First-principles data

Calculations on AlNaGe in P63mc (temperature: 300) with Boltzmann equation in PET-MAD, on a structure that the potential relaxed and DFT didn't yield a mean lattice thermal conductivity κL at 300 K (BTE, machine learning potential) of 5.40 W/m·K, a highest principal lattice thermal conductivity at 300 K from the Peierls–Boltzmann equation with a machine-learned force field of 5.41 W/m·K, a lowest directional lattice thermal conductivity at 300 K from the Boltzmann transport equation with a machine-learning interatomic potential of 5.39 W/m·K, a lattice thermal conductivity anisotropy ratio κ_max/κ_min at 300 K (BTE, machine-learned potential) of 1.00, an average lattice thermal conductivity without isotope scattering at 300 K from the Boltzmann transport equation with a machine-learned interatomic potential of 5.50 W/m·K and a mean relative phonon linewidth at 300 K (BTE, machine-learning potential) of 1.66 %.
Calculations on manganese(II) carbodiimide in P63/mmc with r2SCAN yield a largest local moment of 4.17 Bohr magnetons, a magnetization of 0.00 T and a lowest energy among non-FM spin configurations, referenced to FM of -110 meV per magnetic atom.